Calculated properties

The (101) face of Cu2CaO4 in I4_1/a was studied in r2SCAN+U+rVV10 (remark: may be polar), where its surface energy per unit area equals 1.81 J m⁻².

Zn4SrSe5 in P2_13 was studied in r2SCAN+rVV10, where its incompressibility equals 52 GPa.